compound; symmetry; functional; bulk modulus B0 [GPa]
Ni₆Ge₂Si; P-62m, hexagonal; r2SCAN; 186
CoRhF6; R-3; r2SCAN; 48
BaCuZnAs₂; I-4m2, tetragonal; r2SCAN; 59
Zr₂Nb₇Ga; P4/mmm, tetragonal; PBE; 143
half-Heusler lithium zinc arsenide; F-43m, cubic; r2SCAN; 63
L12 Pt₃Sn; -; r2SCAN; 222
EuRh₂Ge₂; I4/mmm, tetragonal; r2SCAN; 107
TiNbC₂; I4₁/amd, tetragonal; r2SCAN; 290
Os6Ir; Pnma; r2SCAN; 424
Th₂Se₃S; P2₁/m, monoclinic; r2SCAN+rVV10; 96
Lu3MnC4; Immm; r2SCAN; 148
EuRhCuP₂; P4/nmm, tetragonal; r2SCAN; 67